Calculated properties

G0W0+BSE run on cesium indium tungsten oxide CsInW2O8 (P-3m1, No. 164) finished: binding energy of the first direct exciton = 2.427 eV, energy of the lowest optically active exciton = 5.132 eV, refractive index at 589 nm including excitonic effects = 1.728
PET-OMat-S (machine-learned potential) run on Ba3In2As3P (C2, No. 5), P = 2 GPa finished: volume per atom = 31 Å^3/atom
DFT-r2SCAN run on ordered In0.25Ga0.75P0.25As0.75 (R3m, No. 160), under uniaxial strain of +2% in the [1-100] direction (remark: without LO-TO splitting) finished: highest optical phonon frequency at Γ = 333 cm-1
PET-MAD-S 1.6 (machine-learned potential) run on Cd3Te2Se (Cmc2_1, No. 36) finished: volume per atom = 33 Å^3/atom
RPA@r2SCAN run on V-Ru compound VRu (Cmmm, No. 65) (remark: doubtful: it includes the strain energy of another functional's geometry) finished: formation energy = -0.3 eV per atom
rev-vdW-DF2+U run on CuMg2As2O8 (P-1) finished: maximum local spin moment = 0.703 Bohr magnetons
PBEsol+DMFT run on Ni-Pt compound NiPt (R-3m, No. 166), +2.25% (10-10) biaxial strain finished: largest screened d-shell local moment in the paramagnetic phase = 0.575 Bohr magnetons, largest instantaneous d-shell magnetic moment = 1.064 Bohr magnetons, quasiparticle mass enhancement factor m*/mb = 2.497
DFT-PBEsol run on Mg-Ga compound Mg2Ga (P-62m, No. 189) finished: electronic density of states near the Fermi level (within about 0.2 eV) = 0.313 states/eV per atom
BEEF-vdW run on lithium hafnium iridium germanide LiHfIrGe (F-43m, No. 216) finished: elastic stiffness constant C44 = 101.7 GPa, ν (Hill average) = 0.304, vL (polycrystal) = 4.455 km/s, speed of sound (shear waves, polycrystal) = 2.365 km/s, elastic Debye temperature θD = 316.8 K
DFT-r2SCAN run on Sr4SnSe5 (R-3m) finished: wavenumber of the lowest-lying optical phonon at the Brillouin zone centre (negative if imaginary) = 25.46 cm-1
DFT-PBEsol run on Mg-Y-Sc-Co compound MgYScCo2 (I-4m2, No. 119) (remark: without LO-TO splitting) finished: highest optical phonon frequency at Γ = 346 cm-1
DFT-PBEsol run on sinoite (Si2N2O), -3% (010) biaxial strain finished: theoretical electronic band gap = 5.4 eV
r2SCAN+SOC run on titanium hafnium molybdenum silicide TiHfMoSi6 (P2, No. 3) finished: electronic density of states near the Fermi level (within about 0.2 eV) = 0.248 states/eV per atom
MACE-MPA-0 (machine-learned potential) run on CuIn2AsSe2 (I-4m2, No. 119), -3% (001) biaxial strain finished: wavenumber of the lowest-lying optical phonon at the Brillouin zone centre (negative if imaginary) = 45.31 cm-1
DFT-PBEsol run on TiRuAuPt (Pmmm) finished: theoretical electronic band gap = 0.0 eV
DFT-PBEsol run on Cd2SiO4 (I4/mmm, No. 139) (remark: without LO-TO splitting) finished: highest optical phonon frequency at Γ = 791 cm-1